First-principles data

Within PBEsol, GaB3As3Sb [P3m1] is found to have a compression modulus of 104 GPa. Within HSE06, ordered CaRu2GeAs0.5P0.5 [Amm2, orthorhombic] is found to have a compression modulus of 119 GPa. Within PBEsol+SOC, SrAl2S4 (strontium aluminum sulfide) [I422, tetragonal] is found to have a compression modulus of 40 GPa. NaCdP [F-43m] was studied in MACE-MPA-0 (machine-learned potential), where its compression modulus equals 51 GPa. Within PBEsol, CsBaSbBr6 [P312, trigonal] is found to have a compression modulus of 9 GPa. Mo3S5Se [P3m1] was studied in GFN1-xTB (tight binding) (remark: doubtful: it relaxed to a cell whose proportions differ from the given one's by over 8%), where its compression modulus equals 51 GPa. Within PBEsol, ScPdGa5 [P4/mmm] is found to have a compression modulus of 93 GPa. Within r2SCAN, rhombohedral Ir3Te8 is found to have a compression modulus of 75 GPa. Sc3S4 (scandium sulfide) [I4/mmm, tetragonal] was studied in PBEsol, where its compression modulus equals 91 GPa. Within PET-MAD-S 1.6 (machine-learned potential), ordered Zn0.5Hg0.5S [I-42d, tetragonal] is found to have a compression modulus of 64 GPa. Within PBEsol, CsK3Au2BiSb [Pm] is found to have a compression modulus of 17 GPa. Within PBEsol, intermetallic V2IrCu [P4/mmm, tetragonal] is found to have a compression modulus of 226 GPa. Within PBEsol, ordered Hf0.5Zr0.5Ta0.5Nb0.5Ge [C2/c, monoclinic] is found to have a compression modulus of 162 GPa. PtNiCuAl3 [P4mm] was studied in MACE-MPA-0 (machine-learned potential), where its compression modulus equals 166 GPa. ordered Cd0.2Zn0.8Te [P3m1, trigonal] was studied in bond-order (force field), where its compression modulus equals 51 GPa. Within LDA, CaH2CdO2Cl2 [P3m1, trigonal] is found to have a compression modulus of 57 GPa.